Computed values

otherwise hydrogen-covered, 2×1-reconstructed (001) surface of silicon, reaction SiF4(g) → SiF3* + F* (dissociative adsorption) at the two atoms of one dimer (bare Si and bare Si), 2.36 nm² surface cell | transition-state theory on RPBE//r2SCAN+rVV10 (remark: r2SCAN+rVV10 missed its lab check on barriers) | common logarithm of the reaction rate in s⁻¹ per open site under 1 Torr of reactant gas at 400 °C -2.2 | common logarithm of the reaction rate in s⁻¹ per open site under 1 Torr of reactant gas at 600 °C -1.1 | common logarithm of the reaction rate in s⁻¹ per open site under 1 Torr of reactant gas at 800 °C -0.4 | common logarithm of the reaction rate in s⁻¹ per open site under 1 Torr of reactant gas at 1000 °C 0.1
amorphous SiO2 surface with an F coverage of 4.1 nm⁻², ligand transfer F* + Hacac → acac* + HF, which hands acac to a top Si atom (originally bonded to 3 O and 1 F), surface unit cell of 1.45 nm² | transition-state theory on HSE06-D3(BJ)//r2SCAN+rVV10 (remark: r2SCAN+rVV10 missed its lab check on barriers; a higher saddle may lie on the way; one patch of a glass that a learned potential made) | log10 of the gas-surface reaction rate per open site in s⁻¹ at 1 Torr and 150 °C, gas phase as the initial state -6.6 | log10 of the gas-surface reaction rate per open site in s⁻¹ at 1 Torr and 250 °C, gas phase as the initial state -5.4 | log10 of the gas-surface reaction rate per open site in s⁻¹ at 1 Torr and 350 °C, gas phase as the initial state -4.6 | log10 k_ads→TS (s⁻¹) at 150 °C, adsorbed state as reactant -1.7 | log10 k_ads→TS (s⁻¹) at 250 °C, adsorbed state as reactant 0.8 | log10 k_ads→TS (s⁻¹) at 350 °C, adsorbed state as reactant 2.5
otherwise hydrogen-terminated Si(001) 2x1 surface, reaction SiHCl3(g) → SiCl3* + H* (dissociative adsorption; SiCl3 goes to the Si atom and H to the Ge atom) at the two atoms of one dimer (bare Si and bare Ge), surface cell area 2.36 nm² | transition-state theory on ωB97M-V//r2SCAN+rVV10 (remark: r2SCAN+rVV10 missed its lab check on barriers) | common logarithm of the barrier-crossing frequency per free site, in s⁻¹, from the gas at 1 Torr and 400 °C -1.2 | common logarithm of the barrier-crossing frequency per free site, in s⁻¹, from the gas at 1 Torr and 600 °C -0.6 | common logarithm of the barrier-crossing frequency per free site, in s⁻¹, from the gas at 1 Torr and 800 °C -0.2 | common logarithm of the barrier-crossing frequency per free site, in s⁻¹, from the gas at 1 Torr and 1000 °C 0.2 | log10 k_ads→TS (k in s⁻¹) at 400 °C 6.2 | log10 k_ads→TS (k in s⁻¹) at 600 °C 7.5
(0001)-oriented β-Si3N4 capped with F and NH at respective areal densities of 6.0 and 6.0 per nm², etch step (*N)2(*NH)SiF + HCl(g) → (*N)2SiClF···*NH2 (HCl adding across the Si-N back bond (to *NH)), 1.50 nm² supercell | transition-state theory on HSE06-D3(BJ)//r2SCAN+rVV10 (remark: r2SCAN+rVV10 missed its lab check on barriers) | log10 of the elementary-step rate per free surface site in s⁻¹ from the gas at p = 1 Torr and T = 25 °C -17.4 | log10 of the elementary-step rate per free surface site in s⁻¹ from the gas at p = 1 Torr and T = 250 °C -9.0 | log10 of the elementary-step rate per free surface site in s⁻¹ from the gas at p = 1 Torr and T = 600 °C -4.6 | log10 of the elementary-step rate constant in s⁻¹ from the adsorbed state at T = 25 °C -12.4 | log10 of the elementary-step rate constant in s⁻¹ from the adsorbed state at T = 250 °C -2.4 | log10 of the elementary-step rate constant in s⁻¹ from the adsorbed state at T = 600 °C 2.8